Simulation summary

r²SCAN+rVV10 predicts that C₁₂H₁₀Cl₂N₂O₆ (P1̄, #2) has an electron mass (at 4° from the normal to the bc plane) of 0.92 m_e and an electron mass (along c) of 13 m_e.